First-principles data

RPBE predicts that an ordered alloy with tin at a site fraction x = 1/8 on the aluminum sublattice of AlN (space group P63mc, No. 186) (wurtzite structure, neutral Al7SnN8 cell of symmetry P3m1, in shear on (10-10) along [-12-10], other stresses relaxed) has a shear stress based on instantaneous area at a shear strain γ of 1.4% of 0.93 GPa, a shear stress based on instantaneous area at a shear strain γ of 3.5% of 2.75 GPa, a shear stress based on instantaneous area at a shear strain γ of 7% of 5.96 GPa, a shear stress based on instantaneous area at a shear strain γ of 10.5% of 8.99 GPa, a shear stress based on instantaneous area at a shear strain γ of 14% of 11.7 GPa and a shear stress based on instantaneous area at a shear strain γ of 17.5% of 13.8 GPa.
rev-vdW-DF2 predicts that the reaction SiCl2F* → SiCl2* + F* on Si-terminated TaSi2(10-12) (remark: the saddle has no imaginary mode on a rigid slab) has a transition-state F–Si bond length for the bond being broken of 2.04 Å, a q_ads(TS), net Bader charge of -0.78 e and a zero-point vibrational energy correction to the forward reaction barrier of -0.03 eV.
r2SCAN-D4//ωB97X-D3(BJ) gives the gas-phase dissociation FeCpEt(CO) → FeEt(CO) + Cp (remark: not checked against measurements; a ground state's spin is unsure) a 0 K bond dissociation energy of 3.56 eV.
binary-encounter-Bethe (BEB) theory on Hartree-Fock orbitals with an ωB97M-V threshold gives gaseous PHMe2 (name: dimethylphosphine) (remark: not checked against measurements) a total electron impact ionisation cross-section at 10 eV of 0.230 Å², a total electron impact ionisation cross-section at 12 eV of 0.694 Å², a total electron impact ionisation cross-section at 15 eV of 1.64 Å², a total electron impact ionisation cross-section at 20 eV of 3.92 Å², a total electron impact ionisation cross-section at 30 eV of 7.16 Å² and a total electron impact ionisation cross-section at 50 eV of 9.60 Å².
DD-r2SCAN predicts that a substitutional As impurity at the O site in monoclinic HfO2 (space group P21/c, No. 14) (on the O site with 3 Hf neighbours at a mean 2.08 Å, net spin 0 μB at charge +5 and 1 μB at charge +4, in a metastable form at charge +4) (remark: it has rearranged away from the named sites; one charge is never the lowest (negative U)) has a mass-weighted structural difference ΔQ = (Σ m_i ΔR_i²)^½ between charge states +5 and +4 of 6.49 amu^½ Å and a max. atomic displacement, +5/+4 of 0.50 Å.
LAK on r2SCAN geometries predicts that an O atom (bonded to 2 In and 2 Zn; 2.83 Å from the defect) at an O vacancy holding one H (charge -1; as H on metal; the missing O was bonded to 1 In, 1 Ga and 2 Zn; nearest metals Zn at 1.9 Å, Zn at 1.9 Å, In at 2.5 Å, Ga at 2.9 Å and In at 3.4 Å) in amorphous In-Ga-Zn-O (In:Ga:Zn = 1:1:2) (remark: such values missed their lab check; a learned potential made the glass; it may ionize in a larger cell; metals trap two of the electrons, and in HSE06 such forms are almost never as stable as charge +1; includes a lasting rearrangement of the glass) has an oxygen-17 quadrupolar coupling C_Q of -1.56 MHz.
a collision-limit estimate on ωB97M-V//PBE0-D3(BJ) with Lindemann falloff gives the gas-phase reaction AlH(CH3)Br → AlHBr + CH3 (remark: not checked against measurements) a log₁₀ k_ub (s⁻¹), upper bound at T = 300 °C and p(N2) = 100 Pa of -14.9.
harmonic transition-state theory on rev-vdW-DF2 predicts that the reaction CH3OH* → CH2OH* + H* on Si-terminated IrSi(011) (axes b < a < c) (remark: this method missed its lab check on barriers) has a base-10 logarithm of the forward reaction rate constant in s⁻¹ at 200 °C of -2.2, a base-10 logarithm of the forward reaction rate constant in s⁻¹ at 300 °C of 0.2, a base-10 logarithm of the forward reaction rate constant in s⁻¹ at 400 °C of 2.0, a log10 of the backward rate constant in site⁻¹ s⁻¹ at 300 °C and unit coverages of 2.4 and a log10 of the reactive sticking coefficient at 300 °C of -8.1.
RPBE//rev-vdW-DF2 gives Ru(cyclo[CCHCHCHCH]) adsorbed on Ru(0001) precovered with 3.9 O per nm² (1.02 nm² cell) (remark: the same calculation in rev-vdW-DF2 missed its lab check on clean surfaces) a formation energy with Ru(s), CH4(g) and H2(g) as reference states of 8.22 eV and a ΔΔE_ads vs. clean surface (positive = weaker binding) of 1.03 eV.
HSE06-D3//r2SCAN+rVV10 predicts that XeF2 adsorbed on amorphous Si3N4 with 4.3 NH2 and 4.3 NH per nm² (coverage 0.86 per nm², intact) (remark: not checked against measurements; one small patch, and a learned potential made the glass; the surface is metastable, as it has a lower form; at best metastable, as a reacted form is lower in r2SCAN+rVV10) has an E_ad (negative values indicate attraction to the surface) of -0.49 eV.
PBEsol with a finer k-mesh on r2SCAN+rVV10 geometries gives an IrAl(110)/Pca2_1-Hf0.5Zr0.5O2(001)/IrAl(110) heterostructure under short-circuit boundary conditions (8 cation planes thick, ordered alloy, CsCl-type IrAl strained to fit the film, abrupt single-domain model, polarization counted from cubic fluorite) (remark: the same calculation in HSE06 missed its lab check) a φ_Bn at the interface where P points from the electrode into the film of 1.92 eV, an electron injection barrier at the electrode to which the polarization points of 1.89 eV, a hole barrier height for polarization directed away from the interface of 2.13 eV and a hole injection barrier at the electrode to which the polarization points of 2.17 eV.
LC-ωPBE-D3(BJ)/SMD//B3LYP-D4 with no outer waters gives the aqueous complexation reaction [Ce(H2O)8]³⁺ + C2H3O2⁻ = [Ce(C2H3O2)(H2O)7]²⁺ + H2O (ligand, in any protonation state: acetate) (remark: the same calculation in ωB97M-V/SMD missed its lab check; the method's mean absolute error on like measurements is 8.8 log units) a log10 of the complex formation constant at 25 °C of 6.9.
r2SCAN+rVV10//rev-vdW-DF2 gives CH3NCH2 adsorbed on N-terminated ε-TaN(10-11) (remark: the same calculation in rev-vdW-DF2 missed its lab check) an adsorption energy, with more negative values meaning stronger binding of -3.58 eV and a formation energy referenced to gas-phase CH4, NH3 and H2 of -0.09 eV.
r2SCAN+rVV10 gives a free-standing (011) film of 8 cation layers cut from polar orthorhombic (Pca21) ZrO2 (polar axis c, with 1 × (O²⁻ added on the positive face and O²⁻ taken off on the negative face) per 38 Å² cell) (remark: not checked against measurements; it may have no barrier to the lower form; only metastable) a percentage change from bulk in the separation of cation layers 1 and 2 (labelled from the positively polarised face) of 4.2 %, a percentage change from bulk in the separation of cation layers 2 and 3 (labelled from the positively polarised face) of -5.1 %, a percentage change from bulk in the separation of cation layers 3 and 4 (labelled from the positively polarised face) of -4.7 %, a percentage change from bulk in the separation of cation layers 4 and 5 (labelled from the positively polarised face) of -3.8 %, a percentage change from bulk in the separation of cation layers 5 and 6 (labelled from the positively polarised face) of 1.0 % and a percentage change from bulk in the separation of cation layers 6 and 7 (labelled from the positively polarised face) of 0.4 %.
r2SCAN gives C(i) diffusion in MgO (path: the lowest for long-range travel, charge +4) (remark: not checked against measurements) a migration barrier at a hydrostatic volumetric strain of -1.5% of 2.717 eV, a migration barrier at a hydrostatic volumetric strain of +1.5% of 2.561 eV, a diffusion barrier with -2% equibiaxial strain applied in the (001) plane (most favourable orientation) of 2.531 eV, a diffusion barrier with +2% equibiaxial strain applied in the (001) plane (most favourable orientation) of 2.109 eV, an activation energy for migration in the most favorable orientation, uniaxially stressed along [110] to -1% strain of 2.616 eV and an activation energy for migration in the most favorable orientation, uniaxially stressed along [110] to +1% strain of 2.433 eV.
r2SCAN with HSE06 band edges gives interstitial Ru in anatase TiO2 (space group I41/amd) (remark: a lower state may be missing; less sure for a partly filled d or f shell; the host's gap is unsure) a (3+/2+) defect level above the top of the valence band of 2.40 eV, a (3+/2+) defect level below the bottom of the conduction band of 1.23 eV, a (2+/0) defect level above the top of the valence band of 3.32 eV and a (2+/0) defect level below the bottom of the conduction band of 0.32 eV.
ωB97M-V//ωB97X-D3(BJ) gives the gas-phase dissociation InClBr2⁺ → InBr2 + Cl⁺ (remark: not checked against measurements) a fragmentation energy at 0 K of 6.33 eV.
PBEsol on r2SCAN+rVV10 geometries gives substitutional aluminum at the Hf site in the 180° polarization domain wall lying on (100) in Pca2_1 Hf0.5Zr0.5O2 (with the tetragonal pattern reversed and the polar layers in register, cations ordered in planes that alternate along c, charge -1, defect at (0, 0, 0) of the non-polar parent's cell, one defect per 51 Å² of wall, wall moving with oxygen crossing the cation plane) (remark: not checked against measurements) an E_b of the pristine domain wall (same wall area) of 0.116 eV.
RPBE//r2SCAN+rVV10 predicts that the reaction Si2H6(g) → Si2H5* + H* (dissociative adsorption) at the two atoms of one dimer (bare Si and bare Si) on clean Si0.5Ge0.5(001) 2x1 (2.46 nm² cell) (remark: not checked against measurements; one random arrangement of the alloy) has a reactant adsorption energy (negative if bound) of 0.18 eV and a reaction energy with the separated reactants as the zero of energy, to the product of -1.52 eV.
r2SCAN ΔSCF on r2SCAN+rVV10 geometries predicts that a C atom (bonded to O and 2 C, and to W of the surface; one of 2 alike) of intact adsorbed hexafluoroacetylacetone (enol) on pristine tungsten (110) substrate (coverage 0.88 per nm²) (remark: not checked against measurements) has a core-level C 1s binding-energy shift (relative to C bonded to O and 2 C in gaseous Hhfac, 1.23, 1.43 and 1.54 Å from its heavy neighbours, after adding the adsorbate-free surface's work function) of -3.96 eV, an initial-state part of the C 1s shift (relative to C bonded to O and 2 C in gaseous Hhfac, 1.23, 1.43 and 1.54 Å from its heavy neighbours, after adding the adsorbate-free surface's work function) of -0.84 eV and a final-state (screening) part of the C 1s shift (relative to C bonded to O and 2 C in gaseous Hhfac, 1.23, 1.43 and 1.54 Å from its heavy neighbours, after adding the adsorbate-free surface's work function) of -3.12 eV.
ωB97M-V//ωB97X-D3(BJ) gives the gas-phase dissociation RhCp(cod)⁺ → Rh(cod)⁺ + Cp (cod: 1,5-cyclooctadiene) (remark: not checked against measurements) a fragmentation energy at 0 K of 3.38 eV.
r2SCAN+rVV10//rev-vdW-DF2 predicts that the reaction MoO(OH)Br2* → MoO2Br2* + H* on Si-terminated Mo3Si(110) (remark: this method puts whole depositions too far uphill) has a Δ_rE for separately adsorbed species of -0.04 eV.
r2SCAN+rVV10 predicts that Pca2₁ ZrO2 with Y on 6.25% and Ta on 6.25% of the cation sites (stress-free, one quasi-random Zr28Y2Ta2O64 cell, uniform polarization reversal with the polar and spacer layers swapping roles) (remark: the band's highest image may be no saddle; another path to the same state is lower) has a cell volume per cation at the saddle point of 36.88 Å³ and a calculated energy gap (at the transition state) of 4.66 eV.
PBEsol gives the Σ13 (320) twin boundary in B20 CoSi (remark: not checked against measurements; the cut leaves faces that lie above the crystal's plain ones) a separation energy of 4.11 J/m^2.
ωB97M-V//ωB97X-D3(BJ) predicts that the gas-phase ion-pair formation e⁻ + MoCl3Br → MoCl2Br⁺ + Cl⁻ + e⁻ (remark: not checked against measurements) has a thermochemical threshold at 0 K of 8.73 eV.
ωB97M-V//ωB97X-D3(BJ) predicts that gaseous AlMe2(OPh) (name: dimethyl(phenoxo)aluminium) (remark: not checked against measurements) has an IE_v of 8.22 eV, an adiabatic ionization potential of 7.77 eV, an adiabatic electron affinity (AEA) of 0.12 eV and an E(neutral) − E(anion) at the anion's equilibrium geometry of 1.07 eV.
TASK on r2SCAN geometries gives Ge (Fd-3m) with Bi on 0.463% of the Ge sites (2.0×10²⁰ cm⁻³) (periodic array of neutral dopants, at the undoped r2SCAN lattice, no spin-orbit coupling, conduction band edge taken at L) (remark: the same calculation in HSE06 missed its lab check; the sampled k-points may miss some valleys) a blue shift of the absorption edge of the undoped host at the same electron concentration in jellium of 0.296 eV, a m*_opt (undoped host + jellium, same electron concentration) of 0.140 m₀ and an unscreened plasma frequency of the undoped host with the same number of electrons in a jellium background of 1.41 eV.
r2SCAN gives an O interstitial defect in 4H-SiC (4H polytype, charge -2) an on-site force constant of O along the softest direction of 23.2 eV/Å², an intermediate principal on-site spring constant k_mid of oxygen of 23.2 eV/Å² and an on-site IFC of O (stiffest axis) of 26.5 eV/Å².
PBEsol gives the Σ5 (210)[001] symmetric tilt grain boundary in L12 Al3Sc (remark: not checked against measurements) a separation energy of 2.36 J/m^2.
TASK predicts that interstitial H near the strained-Si0.5Ge0.5/Si(001) interface (pseudomorphic) (6.8 Å into the Si from interface 1, bonded to 2 Si at charge +1, bonded to 1 Si at charge -1) (remark: one site in one model; shallow levels aren't counted) has a stable charge state at the VBM of Si0.5Ge0.5 of 1 e and a lowest-energy charge state with the Fermi level at the Si0.5Ge0.5 CBM of -1 e.
PBE0-D3(BJ)//ωB97X-D3(BJ) predicts that the gas-phase dissociative electron attachment e⁻ + TeMe(SMe) → TeMe⁻ + SMe (remark: not checked against measurements) has a thermochemical threshold at 0 K of 0.55 eV.
optB88-vdW//rev-vdW-DF2 predicts that the reaction SiH4* → SiH3* + H* on Si-terminated C54-TiSi2(111) precovered with 4.4 CH3CH(CH3)O per nm² (1.36 nm² cell) (remark: the same calculation in rev-vdW-DF2 missed its lab check on clean surfaces' barriers; the layer has a lower arrangement that the search missed; the surface itself rearranges; counts from the reactant's rearranged layer; the top may be too high, as its layer is in a higher form than the reactant's; the search may have missed a lower arrangement of the layer; the clean surface's value is doubtful; it binds differently on the clean surface) has a coverage-induced shift of the transition-state energy from its clean-surface value, both relative to the gas phase of 0.96 eV.